First-principles data

trigonal Hf2VSSe5 [P3m1] / PBEsol+DMFT / calculated band gap: 0.00 eV
orthorhombic HfTe [Pnma] / SCAN+rVV10 / calculated band gap: 0.00 eV
K4H2ClBr [P2/m] / TASK / calculated band gap: 6.69 eV
tetragonal TiCuAl6 [P4/mmm] / DFT-LDA / calculated band gap: 0.00 eV
rhombohedral Al3Ga2As5 [R3m] / optB88-vdW / calculated band gap: 0.94 eV
hexagonal CrS [P63/mmc], keeping the CrSe lattice / HSE06 hybrid DFT / calculated band gap: 0.00 eV
BaMg2PtSi [I4mm] / HSE06 hybrid DFT / calculated band gap: 0.00 eV
Ir2PdPtO8 [Immm] / HSE06 hybrid DFT / calculated band gap: 0.00 eV
monoclinic MgZn5CdTe7 [Cm] / HSE06 hybrid DFT / calculated band gap: 2.15 eV
monoclinic MgCdZn2Te2S2 [Cm] / DD-RSH-CAM / calculated band gap: 2.51 eV
rhombohedral RbK2Ag3Sb2 [R-3m] / DD-RSH-CAM / calculated band gap: 1.94 eV
rhombohedral Ge4SSeTe2 [R-3m] / HSE06 hybrid DFT / calculated band gap: 0.51 eV
rhombohedral Ga4AlP3As2 [R3m], ε_biax = +3% in the (10-10) plane, all other strains zero / AM05 / calculated band gap: 0.73 eV
ZnAl2SiO6 [R3] / HSE06 hybrid DFT / calculated band gap: 6.66 eV
orthorhombic IrAlS [Pmn21], keeping the IrGaS lattice / HSE06 hybrid DFT / calculated band gap: 1.24 eV
Pt3Al [Pm-3m], -2.25% uniaxial strain along [111] / HSE06 hybrid DFT / calculated band gap: 0.00 eV